Simulation summary

With LDA, we obtain for a (1 0 0)-oriented surface of C16 Al2Cu (12.0 Å film) (remark: doubtful: it includes the strain energy of another functional's geometry) a surface energy of 1.60 J/m².
With PBEsol, we obtain for FeRhSi [P-62m] a ΔEf of -0.47 eV atom⁻¹.